First-principles data

When interstitial Na neighboring Ga substituting for Si in low quartz (SiO$_2$) (lowest-energy configuration for each charge state) is calculated with r2SCAN (remark: the supercell may bias an open shell's anisotropy; not checked against measurements), the lowest principal value of the defect elastic dipole, q = +1, Fermi energy at the valence-band maximum (expansion positive) is -1.2 eV, the intermediate principal double-force moment of the defect (elastic dipole, positive = expansive), charge +1, Fermi level at the top of the valence band is 5.2 eV and the largest principal value of the elastic dipole tensor in charge state +1 with the Fermi level at the VBM (positive for lattice expansion) is 11.2 eV. We ran r2SCAN on a vacant Zr site neighboring P substituting for Si in zircon (ZrSiO$_4$) (lowest-energy configuration for each charge state) (remark: not checked against measurements) and found that its lowest principal value of the defect elastic dipole, q = -1, Fermi energy at the valence-band maximum (expansion positive) is -4.8 eV, its intermediate principal double-force moment of the defect (elastic dipole, positive = expansive), charge -1, Fermi level at the top of the valence band is 6.3 eV and its largest principal value of the elastic dipole tensor in charge state -1 with the Fermi level at the VBM (positive for lattice expansion) is 11.5 eV. When In substituting for Sn neighboring Al substituting for Sn in cassiterite (SnO$_2$) (lowest-energy configuration for each charge state) is calculated with HSE06 (remark: the supercell may bias an open shell's anisotropy; not checked against measurements), the lowest principal value of the defect elastic dipole, q = -1, Fermi energy at the valence-band maximum (expansion positive) is -6.1 eV, the intermediate principal double-force moment of the defect (elastic dipole, positive = expansive), charge -1, Fermi level at the top of the valence band is -5.4 eV and the largest principal value of the elastic dipole tensor in charge state -1 with the Fermi level at the VBM (positive for lattice expansion) is 0.4 eV. When interstitial H neighboring La substituting for Zr in m-ZrO$_2$ (lowest-energy configuration for each charge state) is calculated with DD-r²SCAN (remark: not checked against measurements), the lowest principal value of the defect elastic dipole, q = -2, Fermi energy at the valence-band maximum (expansion positive) is 15.4 eV, the intermediate principal double-force moment of the defect (elastic dipole, positive = expansive), charge -2, Fermi level at the top of the valence band is 18.0 eV and the largest principal value of the elastic dipole tensor in charge state -2 with the Fermi level at the VBM (positive for lattice expansion) is 26.9 eV. We ran r2SCAN on a vacant Zn site neighboring S substituting for O in zinc oxide ZnO (lowest-energy configuration for each charge state) (remark: not checked against measurements) and found that its lowest principal value of the defect elastic dipole, q = -2, Fermi energy at the valence-band maximum (expansion positive) is 4.5 eV, its intermediate principal double-force moment of the defect (elastic dipole, positive = expansive), charge -2, Fermi level at the top of the valence band is 5.5 eV and its largest principal value of the elastic dipole tensor in charge state -2 with the Fermi level at the VBM (positive for lattice expansion) is 6.1 eV. When a vacant O site neighboring Sc substituting for Hf in ferroelectric orthorhombic HfO$_2$ (lowest-energy configuration for each charge state) is calculated with r2SCAN (remark: the supercell may bias an open shell's anisotropy; not checked against measurements), the algebraically smallest eigenvalue of P$_{ij}$, the elastic dipole tensor, in the 0 charge state (positive if the crystal expands) is -3.6 eV, the intermediate eigenvalue of the elastic dipole tensor in charge state 0 (positive for lattice expansion) is -0.6 eV and the elastic dipole tensor, max. principal value (q = 0, > 0 for expansion) is 1.7 eV. We ran HSE06 on P substituting for Ge neighboring Hf substituting for Ge in alpha-quartz GeO$_2$ (lowest-energy configuration for each charge state) (remark: not checked against measurements) and found that its lowest principal value of the defect elastic dipole, q = +1, Fermi energy at the valence-band maximum (expansion positive) is -2.1 eV, its intermediate principal double-force moment of the defect (elastic dipole, positive = expansive), charge +1, Fermi level at the top of the valence band is 2.6 eV and its largest principal value of the elastic dipole tensor in charge state +1 with the Fermi level at the VBM (positive for lattice expansion) is 5.7 eV. When Si substituting for Al neighboring Cl substituting for O in sapphire (Al$_2$O$_3$) (lowest-energy configuration for each charge state) is calculated with DD-r²SCAN (remark: the pair may not be bound; not checked against measurements), the lowest principal value of the defect elastic dipole, q = +2, Fermi energy at the valence-band maximum (expansion positive) is 7.9 eV, the intermediate principal double-force moment of the defect (elastic dipole, positive = expansive), charge +2, Fermi level at the top of the valence band is 11.2 eV and the largest principal value of the elastic dipole tensor in charge state +2 with the Fermi level at the VBM (positive for lattice expansion) is 32.1 eV. When F substituting for O neighboring B substituting for Si in tetragonal HfSiO$_4$ in I4$_1$/amd, tetragonal (lowest-energy configuration for each charge state) is calculated with r2SCAN (remark: the pair may not be bound; not checked against measurements), the lowest principal value of the defect elastic dipole, q = -2, Fermi energy at the valence-band maximum (expansion positive) is -2.5 eV, the intermediate principal double-force moment of the defect (elastic dipole, positive = expansive), charge -2, Fermi level at the top of the valence band is 0.6 eV and the largest principal value of the elastic dipole tensor in charge state -2 with the Fermi level at the VBM (positive for lattice expansion) is 7.4 eV. When Zn substituting for Ga neighboring Li substituting for Ga in monoclinic Ga$_2$O$_3$ (lowest-energy configuration for each charge state) is calculated with r2SCAN (remark: not checked against measurements), the lowest principal value of the defect elastic dipole, q = -1, Fermi energy at the valence-band maximum (expansion positive) is 1.1 eV, the intermediate principal double-force moment of the defect (elastic dipole, positive = expansive), charge -1, Fermi level at the top of the valence band is 5.7 eV and the largest principal value of the elastic dipole tensor in charge state -1 with the Fermi level at the VBM (positive for lattice expansion) is 13.6 eV. We ran DD-r²SCAN on interstitial F neighboring Sc substituting for Si in 4H-SiC in P6$_3$mc, hexagonal (lowest-energy configuration for each charge state) (remark: not checked against measurements) and found that its lowest principal value of the defect elastic dipole, q = +1, Fermi energy at the valence-band maximum (expansion positive) is 24.5 eV, its intermediate principal double-force moment of the defect (elastic dipole, positive = expansive), charge +1, Fermi level at the top of the valence band is 25.4 eV and its largest principal value of the elastic dipole tensor in charge state +1 with the Fermi level at the VBM (positive for lattice expansion) is 32.0 eV. We ran DD-r²SCAN on interstitial H neighboring Mg substituting for Si in beta-Si$_3$N$_4$ (lowest-energy configuration for each charge state) (remark: the pair may not be bound; not checked against measurements) and found that its lowest principal value of the defect elastic dipole, q = -3, Fermi energy at the valence-band maximum (expansion positive) is 18.5 eV, its intermediate principal double-force moment of the defect (elastic dipole, positive = expansive), charge -3, Fermi level at the top of the valence band is 24.0 eV and its largest principal value of the elastic dipole tensor in charge state -3 with the Fermi level at the VBM (positive for lattice expansion) is 29.0 eV. We ran HSE06 on Sr on Hf's site next to Y on Hf's site in HfZrO4 in Pc (an ordered alloy, in its lowest form at each charge) (remark: not checked against measurements) and found that its lowest principal value of the defect elastic dipole, q = -1, Fermi energy at the valence-band maximum (expansion positive) is 22.4 eV, its intermediate principal double-force moment of the defect (elastic dipole, positive = expansive), charge -1, Fermi level at the top of the valence band is 27.6 eV and its largest principal value of the elastic dipole tensor in charge state -1 with the Fermi level at the VBM (positive for lattice expansion) is 33.3 eV. When interstitial Ni in zinc-blende GaAs in F-43m (in the lowest form on its migration path) is calculated with HSE06 (remark: the same calculation in r2SCAN missed its lab check), the algebraically smallest eigenvalue of P$_{ij}$, the elastic dipole tensor, in the 0 charge state (positive if the crystal expands) is 2.2 eV, the intermediate eigenvalue of the elastic dipole tensor in charge state 0 (positive for lattice expansion) is 2.2 eV and the elastic dipole tensor, max. principal value (q = 0, > 0 for expansion) is 4.6 eV. When interstitial Cu in cubic calcium fluoride CaF$_2$ in Fm$\bar{3}$m, cubic (in the lowest-lying minimum on its diffusion path) is calculated with HSE06 (remark: a rival form or path lies close; the supercell may bias an open shell's anisotropy; not checked against measurements), the lowest principal value of the defect elastic dipole, q = +2, Fermi energy at the valence-band maximum (expansion positive) is 8.6 eV, the intermediate principal double-force moment of the defect (elastic dipole, positive = expansive), charge +2, Fermi level at the top of the valence band is 11.0 eV and the largest principal value of the elastic dipole tensor in charge state +2 with the Fermi level at the VBM (positive for lattice expansion) is 13.6 eV. We ran HSE06 on a vacancy of Zn next to a vacancy of Zn in zinc-blende ZnSe in F-43m (in its lowest form at each charge) (remark: not checked against measurements) and found that its lowest principal value of the defect elastic dipole, q = -2, Fermi energy at the valence-band maximum (expansion positive) is -9.4 eV, its intermediate principal double-force moment of the defect (elastic dipole, positive = expansive), charge -2, Fermi level at the top of the valence band is -3.3 eV and its largest principal value of the elastic dipole tensor in charge state -2 with the Fermi level at the VBM (positive for lattice expansion) is -2.0 eV.